Simulation summary

According to r2SCAN, NbSc4C4Br (R-3m, #166) has a calculated density of 4.76 g/cm^3, an energy relative to competing phases of 41 meV atom⁻¹, an atomisation energy per atom of 6.33 eV/atom and a total density of states (TDOS) at EF of 0.15 per eV per atom.
At the r2SCAN level, CsTa35Nb20Bi10 (P4/m) shows a calculated density of 11.64 g/cm^3, an energy relative to competing phases of 31 meV atom⁻¹, an atomisation energy per atom of 6.55 eV/atom and a total density of states (TDOS) at EF of 1.07 per eV per atom.
According to r2SCAN, BiAu (Cmcm, #63) has a calculated density of 13.86 g/cm^3, an energy relative to competing phases of 12 meV atom⁻¹, an atomisation energy per atom of 2.85 eV/atom and a total density of states (TDOS) at EF of 0.42 per eV per atom.
At the r²SCAN+rVV10 level, In3AlN4 (I-42m) shows a calculated density of 6.34 g/cm^3, an energy relative to competing phases of 33 meV atom⁻¹ and an atomisation energy per atom of 4.36 eV/atom.
According to r²SCAN+rVV10, TiGe2F8 (Pc, #7) has a calculated density of 3.76 g/cm^3, an energy relative to competing phases of -7 meV atom⁻¹ and an atomisation energy per atom of 4.71 eV/atom.
At the r2SCAN level, ZnB6N6 (Pmm2, #25) shows a calculated density of 2.46 g/cm^3, an energy relative to competing phases of 69 meV atom⁻¹, an atomisation energy per atom of 6.38 eV/atom and a total density of states (TDOS) at EF of 0.06 per eV per atom.
At the HSE06 level, Cu16Y7LiO32 (P1, #1) shows a calculated density of 6.00 g/cm^3 and an energy relative to competing phases of 64 meV atom⁻¹.
According to r²SCAN+rVV10, Ag3Pr3Sb4 (I-43d, #220) has a calculated density of 7.97 g/cm^3 and an energy relative to competing phases of 65 meV atom⁻¹.
At the r2SCAN level, Ga2Ta8CsSb4 (P4/mmm, #123) shows a calculated density of 10.18 g/cm^3, an energy relative to competing phases of 91 meV atom⁻¹, an atomisation energy per atom of 5.56 eV/atom and a total density of states (TDOS) at EF of 0.66 per eV per atom.
At the HSE06+D3 level, Pt17CaS36 (P2/m, #10) shows a calculated density of 7.54 g/cm^3 and an energy relative to competing phases of 61 meV atom⁻¹.
According to r²SCAN+rVV10, IrRuTe4 (P21/c, #14) has a calculated density of 10.01 g/cm^3, an energy relative to competing phases of 34 meV atom⁻¹, an atomisation energy per atom of 4.39 eV/atom and a total density of states (TDOS) at EF of 0.64 per eV per atom.
According to r²SCAN+rVV10, CsAsS6 (Pmn21, #31) has a calculated density of 2.90 g/cm^3 and an atomisation energy per atom of 3.17 eV/atom.